DFT results

| compound | system | functional | remark | tilt of the tails from the surface normal [degrees] |
|---|---|---|---|---|
| clean Rh(111) single-crystal surface | ordered monolayer of the thiol C7H8S (R-SH → RS* + ½ H2, R = benzyl), coverage 3.22 molecules nm⁻², 1 per surface cell | rev-vdW-DF2 | this kind of calculation missed its lab check; such tilts were far too large | 54 |
| clean (100) facet of TiC | ordered monolayer of the phosphonic acid C4H11O3P (R-PO(OH)2 → RPO3H* + ½ H2, R = butyl), coverage 3.57 molecules nm⁻², 1 per surface cell | rev-vdW-DF2 | this kind of calculation missed its lab check; such tilts were far too large | 63 |
| uncoated rutile-phase GeO$_{2}$(110) | ordered monolayer of the amine C18H39N (R-NH2 → RNH2*, R = octadecyl), coverage 2.8 molecules nm⁻², 1 per surface cell | rev-vdW-DF2 | this kind of calculation missed its lab check; sensitive to the slab's thickness; such tilts were far too large | 61 |
| clean Ag(111) single-crystal surface | ordered monolayer of the phosphonic acid C11H25O4P (R-PO(OH)2 → RPO3H* + ½ H2, R = 11-hydroxyundecyl), coverage 4.63 molecules nm⁻², 1 per surface cell | rev-vdW-DF2 | this kind of calculation missed its lab check; such tilts were far too large | 38 |